crystal, symmetry, case, theory, remark, result
wurtzite GaN, No. 186, "Li–Li complex (Li_Ga–Li_i), defect charge of -1", r2SCAN meta-GGA, -, Bader charge on a single Ga atom at 3.3 Å from the defect centre 1.61 e; average net Bader charge of 2 gallium atoms at a distance of 3.7 Å from the defect centre 1.61 e; Bader charge on a single Ga atom at 3.8 Å from the defect centre 1.61 e; Bader charge on a single Ga atom at 3.9 Å from the defect centre 1.60 e
β-Ga2O3 (010) surface without adsorbates, -, "surface Ga atom (bonded to 4 O, and to N of the adsorbate; 0.2 Å below the adsorbate-free surface's top heavy atom) beside reacted SiMe2(NMe2)2 (split into C4H12NSi (on Ga and O) and C2H6N (on Ga)), areal coverage of 0.73 per square nanometer", r2SCAN on r2SCAN+rVV10 geometries, "the surface is metastable, as it has a lower form; other products may be lower", "ground-state partial charge on Ga from Bader analysis 1.87 e; Bader charge on core-ionised Ga, counting the hole's positive charge 2.22 e"